First-principles data

orthorhombic ZrTiGe$_2$O$_8$ (Immm), under 5 GPa pressure / r2SCAN meta-GGA (remark: without LO-TO splitting) / top optical phonon 858 cm-1
NiAs-type IrSn / SOGGA (remark: without LO-TO splitting) / top optical phonon 181 cm-1
BaCa3Pb8 (R32) / PET-MAD-S 1.6 (machine-learned potential) (remark: without LO-TO splitting) / top optical phonon 162 cm-1
orthorhombic CoNiGeSi (Pmc2$_1$) / DFT (PBEsol) (remark: without LO-TO splitting) / top optical phonon 406 cm-1
cubic WIr$_7$ intermetallic (Fm-3m) / GFN1-xTB (tight binding) (remark: without LO-TO splitting) / top optical phonon 143 cm-1
LaZn4In (Cmmm) / HSE06 hybrid DFT (remark: without LO-TO splitting) / top optical phonon 212 cm-1
orthorhombic Ga$_2$AlB$_2$N$_5$ (Imm2) / rVV10 (remark: without LO-TO splitting) / top optical phonon 966 cm-1
monoclinic niobium vanadium carbide (NbVC) (P2$_1$/m) / HSE06 hybrid DFT (remark: without LO-TO splitting) / top optical phonon 698 cm-1
rhombohedral BeCd$_4$SSe$_4$ (R3m) / HSE06 hybrid DFT (remark: without LO-TO splitting) / top optical phonon 536 cm-1
cubic yttrium gallium carbide (Y$_3$GaC) (Pm-3m) / DFT (PBEsol) (remark: doubtful: differences from other cells or methods may come from unequal k-meshes, smearings or other settings; without LO-TO splitting) / top optical phonon 326 cm-1
orthorhombic barium lithium oxide (Ba$_2$LiO$_3$) (Immm) / r2SCAN meta-GGA (remark: without LO-TO splitting) / top optical phonon 412 cm-1
tetragonal ZrTa$_2$Al$_4$ intermetallic (I4/mmm) / EAM (force field) (remark: without LO-TO splitting) / top optical phonon 322 cm-1
trigonal BeCd$_2$SeTe$_2$ (P3m1) / DFT-LDA (remark: without LO-TO splitting) / top optical phonon 483 cm-1
orthorhombic dicesium selenide (Fdd2) / PET-OMat-S (machine-learned potential) (remark: without LO-TO splitting) / top optical phonon 95 cm-1
YVN2 (R-3m) / PET-OMAD-S (machine-learned potential) (remark: without LO-TO splitting) / top optical phonon 620 cm-1
orthorhombic iron gallium boride (Fe$_2$GaB$_2$) (Cmmm) / HSE06 hybrid DFT (remark: without LO-TO splitting) / top optical phonon 904 cm-1
trigonal ZnSnTeO$_6$ (P312), at the lattice parameters of CdSnTeO$_6$ / DFT (PBEsol) (remark: without LO-TO splitting) / top optical phonon 606 cm-1
trigonal Cd$_3$MgS$_3$Se (P3m1) / DFT (PBEsol) (remark: without LO-TO splitting) / top optical phonon 349 cm-1
NbZnI4 (C2/m) / rVV10 (remark: without LO-TO splitting) / top optical phonon 203 cm-1
orthorhombic HfTaWMo intermetallic (Pmmm) / HSEsol (remark: without LO-TO splitting) / top optical phonon 210 cm-1
orthorhombic W$_5$Pb intermetallic (Cmmm) / MACE-MPA-0 (machine-learned potential) (remark: without LO-TO splitting) / top optical phonon 164 cm-1
1T-titanium disulphide / GFN1-xTB (tight binding) (remark: doubtful: it relaxed to a cell whose proportions differ from the given one's by over 8%; without LO-TO splitting) / top optical phonon 312 cm-1
monoclinic TiTa$_4$Mo intermetallic (C2/m), +1.5% strain along [100], no Poisson relaxation / r2SCAN meta-GGA (remark: without LO-TO splitting) / top optical phonon 238 cm-1
rhombohedral CuSnAsTe (R3m) / PET-MAD-S 1.6 (machine-learned potential) (remark: without LO-TO splitting) / top optical phonon 219 cm-1